First-principles data

Ga on Al's site near the interface of amorphous Al2O3 on amorphous InGa3Zn2O8, 0.3 Å into the amorphous Al2O3 from interface 2, at a site bonded to 4 O
functional: HSE06 hybrid DFT
remark: one site in one model; involves a charge at which the stack's own anions bond to each other; this method missed its lab check; includes rebonding
ΔQ = (Σ mi ΔR_i²)^½ between charge states +2 and 0: 12.1 amu^½ Å

hexagonal boron nitride, Al-Be pair (Al_B–Be_B), defect charge -1, lattice constants taken from experiment
functional: r2SCAN meta-GGA
remark: such values missed their lab check, which had only other elements
B 1s EB(defective) − EB(pristine) in the initial-state picture for an atom 1.8 Å from the defect centre: -0.59 eV
B 1s EB(defective) − EB(pristine) in the initial-state picture for an atom 2.2 Å from the defect centre: -0.12 eV
B 1s EB(defective) − EB(pristine) in the initial-state picture for an atom 2.8 Å from the defect centre: -1.57 eV
B 1s EB(defective) − EB(pristine) in the initial-state picture for an atom 3.1 Å from the defect centre: -1.23 eV
B 1s EB(defective) − EB(pristine) in the initial-state picture for an atom 3.6 Å from the defect centre: -1.21 eV
B 1s EB(defective) − EB(pristine) in the initial-state picture for an atom 3.8 Å from the defect centre: -1.27 eV

AlN (aluminum nitride), Na substituting for Al (Na_Al), charge +1, spin 3/2, about C3v symmetry, nucleus: Al with 4 N at 1.87 to 1.88 Å, 1.88 Å from the atom with the most spin, mean of 6 alike
functional: HSE06 hybrid DFT
remark: the isotropic part lacks core polarization
a_iso(²⁷Al): -9.16 MHz
²⁷Al anisotropic hyperfine constant b (A∥ = a + 2b): 0.31 MHz

amorphous In-Ga mixed oxide with a molar In-to-Ga ratio of 2:1, O atom (bonded to 2 In and 2 Ga; to 1 In and 2 Ga without the defect; 2.73 Å from the defect) at interstitial H (charge -1; as a hydroxyl; nearest metals Ga at 2.5 Å, In at 2.5 Å, In at 2.9 Å, In at 2.9 Å and Ga at 2.9 Å)
functional: LAK on r2SCAN geometries
remark: such values missed their lab check; a learned potential made the glass; metals trap two of the electrons, and in HSE06 such forms are almost never as stable as charge +1; includes a lasting rearrangement of the glass
C_Q (e²qQ/h) of ¹⁷O: -1.89 MHz

Al2O3 on Al0.25Ga0.75N(0001), N vacancy (charge +3; 4.0 Å into the Al0.25Ga0.75N from the interface at the Ga face (0001) of Al0.25Ga0.75N; nearest its centre are Al at 2.4 Å, Ga at 2.4 Å and Al at 2.4 Å) in a stack
functional: PBEsol on HSE06 geometries
remark: atoms' shifts narrowly missed their lab check; one small model of the interface; the glass has partly ordered
average initial-state Al 2p BE shift due to the defect for 2 atoms 2.4 Å from its center: 1.75 eV
initial-state Ga 2p XPS shift produced by the defect at a single atomic site 2.4 Å from its center: 2.01 eV
initial-state Ga 2p XPS shift produced by the defect at a single atomic site 2.6 Å from its center: 1.73 eV
initial-state N 1s binding-energy shift caused by the defect, mean over 2 atoms 3.1 Å from the defect's centre, the 3rd highest in value of 3 sorts there: 1.25 eV
initial-state N 1s BE shift due to the defect for the atom with the 2nd highest of 3 distinct values 3.1 Å from its center: 1.32 eV
initial-state ΔBE(N 1s) due to the defect (single atom, highest ΔBE of 3 site types 3.1 Å from defect center): 1.41 eV

vapor-phase protolysis CpRh(CH2=CH2)2 + PH3 → Rh(C2H4)2(PH2) + CpH
functional: PBE0-D3(BJ)//ωB97X-D3(BJ)
remark: the same calculation in ωB97M-V missed its lab check on transition metals' reaction enthalpies
ΔHr(T = 298 K): 105.5 kJ/mol

an extra Ta atom in amorphous InGaZnO4, Fermi level at mid-gap
functional: DD-PBE0 on r2SCAN geometries
remark: not checked against measurements; a learned potential made the glass; the cell was lower at charge +4, which isn't counted
most stable charge state: 5 e

Cu (Fm-3m), ordered alloy with Ag on 1 of 16 Cu sites, neutral Cu15Ag cell of symmetry Im-3m
functional: DFT (PBEsol)
mean a-axis lattice parameter in terms of the host cell: 3.601 Å

adsorbate-free Ir(111), W atom (bonded to 6 Cl, and to Ir of the surface) of intact adsorbed WCl6, adsorbed at an areal density of 0.98/nm²
functional: r2SCAN ΔSCF on r2SCAN+rVV10 geometries
remark: its lab check passed, but had no case like this; its calibration, in a metal, may not carry over; at best metastable, as a reacted form is lower; less sure for a transition metal in a compound
W 4f7/2 core-level binding energy (CLBE, Fermi-level reference, aligned to one measured peak): 33.15 eV

rutile TiO2 with 2 Ga for Ti and 1 O vacancy in 8 formula units, lowest arrangement found, (101) film clamped to the lattice of SnO2, space group P1, the ideal rutile cell's axes
functional: DFT (PBEsol)
remark: not checked against measurements; for one orientation of the dopants; the film keeps a shear from its dopants' order
lattice parameter a: 4.737 Å
unit cell parameter b: 4.772 Å
unit cell parameter c: 2.949 Å

polar Pca2₁ phase of HfO2 with 6.25 cat.% Sn, ε = -2% (biaxial), (001) film, Hf30Sn2O64 SQS supercell, uniform P reversal, spacer and polar layers trading places
functional: r2SCAN+rVV10
remark: this method missed its lab check; real films switch at far lower fields
intrinsic Ec from the steepest slope of the path (forward): 20.4 MV/cm
intrinsic Ec from the steepest slope of the path (backward): 20.5 MV/cm

single Al adatom on Al(111) with a 3:1 Al:Ga mixed surface layer
functional: DFT (PBEsol)
remark: the same calculation in r2SCAN+rVV10 missed its lab check on metal adatoms; the added element's arrangement is assumed
Eb of the adatom relative to the free atom (negative = bound): -2.979 eV